DFT results

[PBEsol] Li2SiS3 (space group Cmc21): lowest zone-center optical phonon frequency (negative if imaginary) = 85.43 cm^-1, average high-frequency dielectric constant = 4.480, directionally averaged long-wavelength refractive index = 2.117
[CAM-B3LYP] CdAlSbSe (space group No. 160), -3% equibiaxial strain in (0001), other strain components zero: lowest zone-center optical phonon frequency (negative if imaginary) = 48.64 cm^-1